Calculated properties

ZrURb<sub>2</sub>O<sub>6</sub> (P4mm)
functional: r2SCAN
net spin moment: 0.00 μB per atom

Tl<sub>3</sub>K<sub>3</sub>As<sub>2</sub> (P-62m)
functional: r2SCAN+rVV10
net spin moment: 0.00 μB per atom

CuSnSbSe3 (Pmn21)
functional: r2SCAN
net spin moment: 0.00 μB per atom

CaF2-type Al<sub>2</sub>Pt
functional: r2SCAN
net spin moment: 0.00 μB per atom

SiPCl (Pmn21)
functional: r2SCAN+rVV10
net spin moment: 0.00 μB per atom

OsYGe<sub>3</sub> (I4mm)
functional: LDA
net spin moment: 0.00 μB per atom

AlGaYb (P-3m1)
functional: r2SCAN
net spin moment: 0.00 μB per atom

CsHS (P4mm)
functional: r2SCAN
net spin moment: 0.00 μB per atom